We ran DFT (PBEsol) on Ni at the Σ7 (321)[-111] symmetric tilt grain boundary in bcc Mo (one solute atom per 0.93 nm²) (remark: only its sign in r2SCAN was checked against measurements) and found that its Rice-Wang change in work of separation per solute atom, solute at its most stable site on either fracture surface (negative if embrittling) is 0.08 eV.
When Ta solute in the Σ19 (331)/[1-10] symmetrical tilt grain boundary of fcc Cu (one solute atom per 1.11 nm²) is calculated with r2SCAN meta-GGA (remark: only its sign was checked against measurements), the Rice-Wang change in work of separation per solute atom, solute at its most stable site on either fracture surface (negative if embrittling) is 0.16 eV and the work of separation with solute minus that without, per area (solute at the most stable site of either fracture surface) is 0.02 J/m².